Formula, System, Theory, Energy of the triplet relative to the singlet [kJ/mol]
gaseous Co(iPr-amd)3, "iPr-amd: N,N'-diisopropylacetamidinato", ωB97M-V//PBE0-D3(BJ), 64.5
gaseous HfBr2, -, PBE0-D3(BJ), 22.5